DFT results

With rev-vdW-DF2, we obtain for intralayer interstitial W in free-standing monolayer WS$_2$ (2H phase) (remark: the same atoms are lower as another defect; not checked against measurements) a formation enthalpy of the neutral defect with respect to bcc W of 5.53 eV, an energy of formation when neutral, tungsten-rich environment of 5.53 eV and an energy of formation when neutral, sulfur-rich environment of 8.02 eV.
With r2SCAN+rVV10, we obtain for S adatom on free-standing monolayer 2H-MoS$_2$ (remark: not checked against measurements) a neutral formation energy referenced to α-S of 1.04 eV, an energy of formation when neutral, molybdenum-rich environment of 2.43 eV and an energy of formation when neutral, sulfur-rich environment of 1.04 eV.
Calculations on substitutional defect Pb_Se in an unsupported 2H-WSe$_2$ sheet one monolayer thick with r2SCAN+rVV10 (remark: a lower bound, as the guest's own compounds aren't counted; not checked against measurements) yield an E^f(q = 0) at the W-rich limit, Pb chemical potential set by bulk fcc Pb of 2.17 eV and an E^f(q = 0) at the Se-rich limit, Pb chemical potential set by bulk fcc Pb of 2.98 eV.